Simulation summary

| compound | symmetry | case | functional | result |
|---|---|---|---|---|
| CdZnS2 | P-6m2, no. 187 | initial space group Amm2 | PET-OMat-S (machine-learned potential) | energy difference ΔE with respect to the P-6m2 phase 0.00 meV/atom |
| As3N5 | Imm2, no. 44 | biaxially strained by -1.2% in the (100) plane | PBE0@PBE | computed minimum vertical band gap 3.553 eV |